Calculated properties

PtNiAl$_2$ in I-4m2, no. 119, Fe$_{Pt}$ center, 1 of 9 replaced | DFT (PBEsol) | energy of substitution 1.83 eV
Ba2Pt4Ga3Sb in C222, La substituting for Ba, 1 in 6 | hybrid DFT (HSE06) | energy of substitution -0.97 eV
FeSi-type RuSi in P213, S substituting for Ru, 1 in 16 | hybrid DFT (HSE06) (remark: doubtful: it includes the strain energy of another functional's geometry) | energy of substitution 4.59 eV
Hf2Zr3TiN6 in C2/m, Ta substituting for Hf, 1 in 6 | PET-OMat-S (machine-learned potential) | energy of substitution 1.67 eV
Ba2Sr3InGa5 in P-6m2, La substituting for Sr (14-fold site), 1 in 12 | PET-MAD-S 1.6 (machine-learned potential) | energy of substitution -0.31 eV
W$_2$TiMoTe$_8$ in Pmm2, no. 25, Sb$_{Ti}$ center, 1 of 4 replaced | DFT (r2SCAN) (remark: doubtful: it includes the strain energy of another functional's geometry) | energy of substitution 3.51 eV
ScBi$_2$AlO$_6$ in P2$_1$/c, no. 14, Si$_{Bi}$ center, 1 of 8 replaced | DFT (PBEsol) | energy of substitution -1.57 eV
Ag$_3$InAl$_2$Se$_6$ in I-4, no. 82, Cd$_{Al}$ center (site 3 of 3), 1 of 4 replaced | r2SCAN+rVV10 (remark: doubtful: it includes the strain energy of another functional's geometry) | energy of substitution 1.87 eV
4H-niobium diselenide in P-6m2, no. 187, Zr$_{Nb}$ center (site 3 of 3), 1 of 12 replaced | DFT (r2SCAN) (remark: doubtful: it includes the strain energy of another functional's geometry) | energy of substitution -0.87 eV
Sn$_3$Ge$_4$ in P-1, no. 2, Sb$_{Sn}$ center (site 3 of 3), 1 of 12 replaced | PET-MAD-S 1.6 (machine-learned potential) | energy of substitution 0.40 eV
W3VS7Se in P3m1, Te substituting for Se, 1 in 4 | HSE06+D3(BJ) (remark: doubtful: it includes the strain energy of another functional's geometry) | energy of substitution 1.04 eV
Ti4W4C5 in R3m, V substituting for Ti (3-fold site), 1 in 8 | hybrid DFT (HSE06) | energy of substitution 0.82 eV
delafossite AgInO2 in R-3m, Rh substituting for In, 1 in 7 | DFT (PBEsol) | energy of substitution 2.00 eV
Pt3Se4Te2 in R3, Br substituting for Te (site 2 of 2), 1 in 8 | HSE06+D3(BJ) (remark: doubtful: it includes the strain energy of another functional's geometry) | energy of substitution 0.93 eV
HfPtGa in P-62c, no. 190, Sn$_{Ga}$ center, 1 of 12 replaced | hybrid DFT (HSE06) | energy of substitution 0.48 eV
V4InC2Sb in P-6m2, Zr substituting for V (site 2 of 2), 1 in 16 | DFT (r2SCAN) | energy of substitution -0.48 eV
Sr4SiGe3 in Pmm2, Ga substituting for Ge (site 1 of 3), 1 in 12 | r2SCAN+rVV10 | energy of substitution 0.20 eV
Pd$_{12}$Ag$_3$Ga in P4/mmm, no. 123, Pt$_{Ag}$ center (site 1 of 2), 1 of 6 replaced | DFT (r2SCAN) (remark: doubtful) | energy of substitution 0.01 eV
tantalum phosphide in I4$_1$md, no. 109, Hf$_{Ta}$ center, 1 of 18 replaced | DFT (r2SCAN) | energy of substitution -0.38 eV
Ti$_2$Pd$_3$ in C2/m, no. 12, In$_{Ti}$ center, 1 of 12 replaced | hybrid DFT (HSE06) (remark: doubtful) | energy of substitution -0.18 eV
cupric oxide in I4/m, no. 87, Fe$_{Cu}$ center, 1 of 16 replaced | hybrid DFT (HSE06) (remark: doubtful: the cells may be in different spin or electronic states, so their differences needn't come from the stated change) | energy of substitution -11.36 eV
YLuO$_3$ in Cm, no. 8, Ti$_{Lu}$ center (site 2 of 3), 1 of 6 replaced | DFT (r2SCAN) | energy of substitution 2.50 eV
kagome-staircase nickel orthovanadate, Ru$_{V}$ center, 1 of 4 replaced | DFT (PBEsol) (remark: doubtful) | energy of substitution 5.77 eV
Ra$_3$Mg$_2$Sb$_4$ in C2/m, no. 12, Sn$_{Sb}$ center (3-fold site), 1 of 16 replaced | vdW-DF2 (remark: doubtful: it includes the strain energy of another functional's geometry) | energy of substitution 1.37 eV
YZnNiGe$_2$ in I-4m2, no. 119, Zr$_{Y}$ center, 1 of 5 replaced | DFT (r2SCAN) | energy of substitution 1.19 eV
MgHfNiCu in F-43m, Co substituting for Cu, 1 in 8 | DFT (PBEsol) | energy of substitution -0.31 eV
CaIrO3-type magnesium metasilicate, Ir$_{Mg}$ center, 1 of 6 replaced | DFT (PBEsol) | energy of substitution 8.61 eV
Hf$_3$TiSe$_6$Te$_2$ in P2/m, no. 10, Sb$_{Se}$ center (next to 3 Hf), 1 of 24 replaced | r2SCAN+D3(BJ) | energy of substitution 2.62 eV
NiIn2Te4 in I-4, I substituting for Te, 1 in 20 | DFT (r2SCAN) | energy of substitution -1.69 eV
Sc$_6$Al$_2$N in Fm-3m, no. 225, Pb$_{Al}$ center, 1 of 8 replaced | DFT (r2SCAN) | energy of substitution -0.31 eV
wurtzite cadmium telluride in P6$_3$mc, no. 186, Mn$_{Cd}$ center, 1 of 18 replaced | hybrid DFT (HSE06) (remark: doubtful: it includes the strain energy of another functional's geometry) | energy of substitution -0.24 eV
Ga4SnSb2Te in I-42m, Bi substituting for Te, 1 in 4 | BEEF-vdW | energy of substitution 0.86 eV